Calculated properties

triclinic MgZnPb6S8 [P-1, No. 2]; r2SCAN (remark: doubtful); electron band mass 0.28 m₀
GaAlSeS [P3m1], sheet, 1 layer; HSE06+D3; electron band mass 0.52 m₀
orthorhombic CsLiCu2Br4 [I222, No. 23]; PBEsol; electron band mass 0.54 m₀
monoclinic K2HgSeTe [P21/m, No. 11]; r²SCAN-L; electron band mass 0.22 m₀